First-principles data

Task: estimate the MACE-MPA-0 (machine-learned potential) result for La1 O6 Pt1 Sb1 (space group P312, #149) ((0001) plane strained biaxially by +1.6%).
Answer: volume 14.5 Å³/atom